| crystal | system | method | remark | energy relative to O on the surface [eV] |
|---|---|---|---|---|
| O at a subsurface interstitial site of Si-terminated ZrSi2(021) | axes c < a < b, the most weakly bound atom of an adsorbed layer of 4.9 O atoms/nm² (3 per cell), with the others left on the surface, most stable site 2.58 to 5.16 Å deep | RPBE on rescaled rev-vdW-DF2 geometries | the same calculation in rev-vdW-DF2 missed its lab check on pure metals | 1.95 |